Calculated properties

At the DFT (PBEsol) level, V8CrMo3 (C2/m) shows a density of 7.738 g/cm³, a mean distance to the nearest neighbour of 2.529 Å, a lattice constant a of 8.640 Å, a lattice constant b of 5.989 Å, a lattice constant c of 6.559 Å and a β of the conventional cell of 109.1 °.

According to DFT (PBEsol), SmHO2 (P2_1/m) has a density of 6.563 g/cm³, a mean distance to the nearest neighbour of 1.641 Å, a lattice constant a of 4.325 Å, a lattice constant b of 3.721 Å, a lattice constant c of 6.052 Å and a β of the conventional cell of 107.7 °.